Simulation summary

the gas-phase dissociation BMe2(NC4H8) → BMe2 + NC4H8 (ligand: pyrrolidino) was studied in B2GP-PLYP-D3(BJ)//ωB97X-D3(BJ) (remark: not checked against measurements), where its BDE(0 K) equals 5.28 eV.
the gas-phase dissociation La(NH2)(OEt)2 → La(OEt)2 + NH2 was studied in B2GP-PLYP-D3(BJ)//ωB97X-D3(BJ) (remark: not checked against measurements), where its BDE(0 K) equals 3.79 eV.
Within ωB97M-V//ωB97X-D3(BJ), the gas-phase dissociation Zr(OMe)4(PH3) → Zr(OMe)4 + PH3 (remark: not checked against measurements) is found to have a BDE(0 K) of 0.07 eV.
Within ωB97M-V//ωB97X-D3(BJ), the gas-phase dissociation TeCl(NHtBu) → TeCl + NHtBu (remark: not checked against measurements) is found to have a BDE(0 K) of 2.22 eV.
the gas-phase dissociation Te(NH2)(NHtBu) → Te(NH2) + NHtBu was studied in CCSD(T)//ωB97X-D3(BJ) (remark: not checked against measurements), where its BDE(0 K) equals 2.20 eV.
Within PBE0-D3(BJ)//ωB97X-D3(BJ), the gas-phase dissociation Co(CO)2(NO)(PMe3) → Co(CO)(NO)(PMe3) + CO (remark: not checked against measurements) is found to have a BDE(0 K) of 1.57 eV.
Within B2GP-PLYP-D3(BJ)//ωB97X-D3(BJ), the gas-phase dissociation Co(NH2)(cod) → Co(cod) + NH2 (cod: 1,5-cyclooctadiene) (remark: not checked against measurements; spin-contaminated) is found to have a BDE(0 K) of 3.17 eV.
Within ωB97M-V//ωB97X-D3(BJ), the gas-phase dissociation CrO2(NEtMe)2 → CrO(NEtMe)2 + O (remark: not checked against measurements; the double hybrid and the other functionals disagree) is found to have a BDE(0 K) of 4.54 eV.
the gas-phase dissociation ZrCl3(OEt) → ZrCl3 + OEt was studied in CCSD(T)//ωB97X-D3(BJ) (remark: not checked against measurements; a structure keeps a stray imaginary mode), where its BDE(0 K) equals 5.14 eV.
Within B2GP-PLYP-D3(BJ)//ωB97X-D3(BJ), the gas-phase dissociation V(SiMe3)Cl3 → V(SiMe3)Cl2 + Cl (remark: not checked against measurements; spin-contaminated) is found to have a BDE(0 K) of 3.62 eV.
the gas-phase dissociation NbO(OH)(OiPr)2 → NbO(OH)(OiPr) + OiPr was studied in B2GP-PLYP-D3(BJ)//ωB97X-D3(BJ) (remark: not checked against measurements), where its BDE(0 K) equals 4.87 eV.
the gas-phase dissociation Se(NEt2)(OH) → Se(NEt2) + OH was studied in B2GP-PLYP-D3(BJ)//ωB97X-D3(BJ) (remark: not checked against measurements), where its BDE(0 K) equals 2.49 eV.